Simulation summary

Calculations on MoCl5 adsorbed on a full inhibitor layer of p-toluidine (bound by toluidine → C7H8N* + ½ H2; 2.0 per nm²), less one molecule per cell, on bare W(110) (1.48 nm² cell) with r2SCAN+rVV10 yield a minimum Mo(molecule)–W(surface) distance of 2.75 Å, a vertical position of the precursor's Mo atom relative to the topmost non-hydrogen atom of the unperturbed layer, positive above of -0.1 Å and a total Bader charge of the adsorbed molecule of -2.08 e. Calculations on gaseous AlFCl (name: chlorofluoroaluminium) with ωB97M-V//ωB97X-D3(BJ) yield an Al 3s character of the excess-electron orbital in the relaxed anion of 58 %, an Al 3p character of the excess-electron orbital in the relaxed anion of 17 %, a Cl 3p character of the excess-electron orbital in the relaxed anion of 13 %, a F 2p character of the excess-electron orbital in the relaxed anion of 5 %, a residual weight of the relaxed anion's extra-electron orbital after projecting out the occupied free-atom shells of 7 % and an rms radius of the added electron's orbital at the anion equilibrium geometry of 1.9 Å. With transition-state theory on rev-vdW-DF2//r2SCAN+rVV10, we obtain for HfCl4 adsorbed on a full inhibitor layer of butanethiol (bound by BuSH → C4H9S* + H*; 2.5 per nm²) on pristine TiC(100) (cell footprint 1.21 nm²) (remark: not checked against measurements; with estimated vibrations) an Arrhenius activation energy for molecular desorption (250 °C) of 2.29 eV, a log10(k$_{des}$/s⁻¹) for molecular desorption at 150 °C of -9.6, a log10(k$_{des}$/s⁻¹) for molecular desorption at 250 °C of -4.4 and a log10(k$_{des}$/s⁻¹) for molecular desorption at 350 °C of -0.8. With optB88-vdW//rev-vdW-DF2, we obtain for NH$_{3}$ on Ru(0001) with 5.9 preadsorbed NH per nm² (1.02 nm² of surface per periodic cell) (remark: the same calculation in rev-vdW-DF2 missed its lab check on clean surfaces) an adsorption energy E$_{ads}$ (negative = bound) of -0.93 eV and a ΔΔE_ads vs. clean surface (positive = weaker binding) of 0.24 eV. With HSE06 on r2SCAN geometries, we obtain for an In atom (bonded to 5 O at 2.07 to 2.37 Å) in amorphous InGaZnO$_{4}$ (undefected host, quenched structure no. 3) (remark: such values missed their lab check, which had only other elements; a learned potential made the glass) a ¹¹⁵In NQCC (C_Q) of 166 MHz. Calculations on an O vacancy with added 2 H near the interface of amorphous Al2O3 on amorphous InGaZnO4 (1.2 Å into the amorphous Al2O3 from interface 1) with HISS (remark: one site in one model; includes a wider rearrangement of the stack; a lower structure may be missing; the passivant doesn't stay bonded at the defect; an unsure charge correction; not checked against measurements) yield a passivation energy gain relative to 2 free H atoms (positive = bound), for the Fermi level at E$_{V}$ in a-InGaZnO$_{4}$ of 11.06 eV and an E$_{bind}$(2 H) referenced to free atoms, positive for binding, at E$_{F}$ = midgap of a-InGaZnO$_{4}$ of 7.51 eV. With PBE0-D3(BJ), we obtain for the gas-phase reaction ScCl3(PMe3) → ScCl3 + PMe3 (remark: not checked against measurements) a bond dissociation enthalpy at 298 K of 158.0 kJ/mol and a reaction entropy ΔS$_{r}$ (298 K, 1 bar) of 156 J/(mol K). Calculations on interstitial Fe in α-quartz SiO2 in P3221 (net spin 4 μB at charge 0 and 3 μB at charge -1) with hybrid DFT (HSE06) yield a (0/-1) charge transition level above the VBM of 6.61 eV and a (0/-1) charge transition level below the CBM of 1.22 eV.